{"compound": "Ag4CdHgSn2S4Se4", "space_group": "#1", "method": "r²SCAN", "ΔE_mix vs. C2 Ag2CdSnS2Se2 and C2 Ag2HgSnS2Se2 [meV atom⁻¹]": 0.083}